{"formula": "YLuO3", "sg": "#164", "case": "in the LaLuO3 lattice", "xc": "PBE", "average distance from each atom to its closest neighbor [angstrom]": 2.334, "average distance from the Y site to its 7 nearest neighbors [angstrom]": 2.450}
{"formula": "ordered InP0.75As0.25", "sg": "#115", "xc": "AM05", "lowest q = 0 optical phonon frequency ν_opt (minus sign if imaginary) [cm⁻¹]": 51.32}
{"formula": "MgZn5Se3Te3", "sg": "#156", "case": "+2.25% shear deformation between [11-20] and [0001]", "xc": "PBEsol", "hole conductivity effective mass (directional harmonic mean) [mₑ]": 0.241, "strain energy [meV per atom]": 0.698, "shear component of the stress tensor [GPa]": 0.381}
{"formula": "ordered Ba0.5Sr0.5ZrO3", "sg": "#123", "xc": "LDA", "E_form [eV atom⁻¹]": -3.67}
{"formula": "FeB2N3", "sg": "R32", "case": "spins ferromagnetic", "xc": "HSE06", "largest single-site spin moment (m_max) [μB]": 0.550}
{"formula": "GePN3", "sg": "#38", "xc": "PBE+D3(BJ)", "electron effective mass m* [mₑ]": 0.44}
{"formula": "Zr3VN4", "sg": "#221", "xc": "PBEsol", "N(E) within ~0.4 eV of E_F [states/eV per atom]": 0.303, "largest single-site spin moment (m_max) [μB]": 1.824}
{"formula": "WS2", "case": "freestanding sheet", "xc": "PBE", "average two-dimensional elastic modulus E_2D [N/m]": 142.4}
{"formula": "ordered Ga1.5Al1.5NP2", "sg": "#8", "case": "+1.6% isotropic strain within the (010) plane", "xc": "SevenNet-0+D3(BJ) (machine-learned potential)", "volume per atom [Å³ per atom]": 17.5}
{"formula": "H2FeO2", "case": "freestanding sheet", "xc": "HSE06", "largest single-site spin moment (m_max) [μB]": 3.509}
{"formula": "ordered MgHf0.5Zr0.5O3", "sg": "#225", "xc": "r2SCAN", "volume per atom [Å³ per atom]": 13.5}
{"formula": "ordered Cd0.5Zn0.5F2", "case": "freestanding sheet, uniaxial strain ε_xx = +3.6%, x ∥ shortest lattice vector", "xc": "PBEsol", "length of lattice vector a [angstrom]": 3.408, "cell parameter along the b axis [angstrom]": 5.681, "average distance from each atom to its closest neighbor [angstrom]": 2.078, "distance between the outermost atomic planes [angstrom]": 1.942, "shortest Cd–X distance (X in the first shell) [angstrom]": 2.225, "longest Cd–neighbour distance in the first coordination sphere [angstrom]": 2.247}